First-principles data

clean α-Al2O3(1-102), Cl atom (bonded to Hf, and to Al of the surface; one of 3 alike) of intact adsorbed HfCl4, coverage 0.82 × 10¹⁴ cm⁻² / r2SCAN+rVV10 / Cl–Hf bond length: 2.46 Å / Cl–Al(surf) bond length: 2.35 Å / perpendicular height above the outermost heavy atom of the adsorbate-free substrate: 2.0 Å